{"formula": "a Ga vacancy near the interface of Al2SiO5 on GaN(0001)", "case": "3.5 Å into the GaN from interface 1, the Ga face, (0001), of GaN against Al2SiO5, at a site bonded to 4 N", "xc": "HSE06", "remark": "one site in one model; includes a wider rearrangement of the stack; this method missed its lab check", "effective correlation energy U (charge 0) [eV]": -0.78}
{"formula": "amorphous In-Ga-O with In:Ga = 1:2", "case": "Ga atom (bonded to 4 O at 1.80 to 1.91 Å) (the 3rd highest in coupling of 3 such), melt-quench model no. 7, without defects", "xc": "LAK on r²SCAN geometries", "remark": "such values missed their lab check; a learned potential made the glass; the sign means little, as η is near 1", "quadrupole coupling C_Q of ⁷¹Ga [MHz]": -19.0}
{"formula": "conversion of adsorbed Ir(CH2CHCH2)3 and adsorbed oxygen into adsorbed Ir(CH2CHCH2)2 and adsorbed CH2CH(CH2)O on Ir(100)", "xc": "rev-vdW-DF2", "remark": "this method missed its lab check; only an estimate, as no saddle converged", "activation barrier from the separately adsorbed reactants [eV]": 0.33}
{"formula": "WCl5 adsorbed on Si(111) with monolayer CH3 termination of the top Si atoms", "case": "non-dissociative adsorption, θ = 0.87 nm⁻²", "xc": "rev-vdW-DF2//r²SCAN+rVV10", "remark": "not checked against measurements; the gap nearly closes, so it's sensitive to the cell and method", "adsorption energy (negative if bound) [eV]": -0.54}
{"formula": "Rh (elemental rhodium)", "sg": "Fm-3m", "case": "adsorbed H* on the (111) facet, unreconstructed vicinal (332), close-packed B-type steps (triangular microfacet), terrace width 12.3 Å, one H per 8.0 Å of step length, H in an fcc site at the step, bound to 2 step-edge and 1 terrace Rh", "xc": "GGA-PBEsol", "remark": "converged only to about 0.04 eV", "change in the work function from the clean surface's [eV]": 0.05}
{"formula": "Cl absorbed interstitially just under the Si-terminated NbSi2(10-12) surface", "case": "1.0 Cl nm⁻², minimum-energy subsurface site no deeper than 2.15 Å", "xc": "BEEF-vdW on rescaled rev-vdW-DF2 geometries", "remark": "the same calculation in rev-vdW-DF2 missed its lab check on pure metals; a host atom moved far off its site; metastable, as a structure with a displaced host atom lies over 1 eV lower", "absorption energy (Cl taken from gaseous HCl minus ½ H2, negative if exothermic) [eV]": 5.64}
{"formula": "cubic gallium monoarsenide", "case": "Si-O pair (SiGa–OAs), charge +1, spin 1/2, about C1 symmetry, nucleus: Ga with 4 As at 2.45 to 2.47 Å, 4.09 Å from the atom with the most spin", "xc": "HSE06", "remark": "this charge is never the stable one; the isotropic part lacks core polarization", "principal ⁶⁹Ga hyperfine value (smallest in size) [MHz]": 101, "principal ⁶⁹Ga hyperfine value (middle in size) [MHz]": 102, "principal ⁶⁹Ga hyperfine value (largest in size) [MHz]": 116}
{"formula": "a single Bi adatom on Au(111)", "xc": "r²SCAN+rVV10", "distance to the nearest Au atom (at the easiest hop's saddle) [Å]": 2.69, "height above the clean surface's outermost atom (at the easiest hop's saddle) [Å]": 2.06, "Bader charge (at the easiest hop's saddle) [e]": 0.55, "magnitude of its Hirshfeld spin moment (at the easiest hop's saddle) [μB]": 0.00}
{"formula": "amorphous InGaZnO4", "case": "Zn atom (neighbours O at 1.92, 2.00 and 2.01 Å; nearest metal Ga at 2.89 Å; 1.97 Å from the defect) at an O vacancy holding one H (charge 0; as H on metal; the missing O was bonded to 1 Ga and 2 Zn; nearest metals Zn at 1.8 Å, Ga at 1.9 Å, Zn at 2.0 Å, Zn at 2.7 Å and Zn at 3.3 Å)", "xc": "r²SCAN", "remark": "not checked against measurements; a learned potential made the glass; it may ionize in a larger cell; the isotropic part lacks core polarization; this form is never the stable one in HSE06", "isotropic ⁶⁷Zn hyperfine coupling [MHz]": 68.1, "principal ⁶⁷Zn hyperfine value (smallest in size) [MHz]": 61.1, "principal ⁶⁷Zn hyperfine value (middle in size) [MHz]": 63.1, "principal ⁶⁷Zn hyperfine value (largest in size) [MHz]": 80.1}
{"formula": "clean Si(001) 2×1 surface terminated by two atomic layers of Ge", "case": "neutral S atom on Si's site, lateral cell area of 2.36 nm²", "xc": "RPBE//r²SCAN+rVV10", "remark": "r2SCAN+rVV10 missed its lab check; includes a rearrangement of the surface; may include the trapping of the dopant's carrier", "segregation energy from the ninth atomic layer to the fourth atomic layer (under a dimer row) (negative if favourable) [eV]": -1.33}
{"formula": "adsorbed (CH3)2NNH2 splitting into adsorbed N(CH3)2 and NH2 on Ru(0001) predosed with 1.9 (Cp) per nm²", "case": "lateral cell area: 1.59 nm²", "xc": "optB88-vdW//rev-vdW-DF2", "remark": "the same calculation in rev-vdW-DF2 missed its lab check on clean surfaces' barriers; any barrier to entering the layer is left out", "energy of the transition state relative to the gas-phase reactant [eV]": -0.99}
{"formula": "clean Mo(100) surface after uptake of 7.6 Br atoms/nm²", "case": "reaction 1/2 Br2(g) → Br(surface), A = 0.79 nm² per surface cell", "xc": "RPBE//r²SCAN+rVV10", "remark": "r2SCAN+rVV10 missed its lab check; r2SCAN+rVV10's magnetism here may be an artefact", "mean reaction energy (from zero up to this coverage) [eV]": -2.23, "mean reaction energy (from 5.1 per nm² up to this coverage) [eV]": -1.65}